First-principles data

formula & symmetry & case & functional & average volume per atom [A^3/atom] \\
\hline
tetragonal SrZnVO4 & I4mm, no. 107 & - & DFT-PBE & 12.6 \\
monoclinic ZrSnO4 & C2, no. 5 & under biaxial strain of +1.5% in the (001) plane & MACE-MPA-0+D3(BJ) (machine-learned potential) & 23.6 \\